Calculated properties

Formula, Space group, Method, C44 [GPa], Hill-averaged Poisson ratio, Polycrystalline P-wave velocity [km s⁻¹], Transverse sound velocity v_t of the polycrystalline aggregate [km s⁻¹], Debye temperature from elastic constants [K]
tetragonal Ta4 W3, "I4/mmm, No. 139", EAM (force field), 113.8, 0.318, 4.500, 2.327, 301.9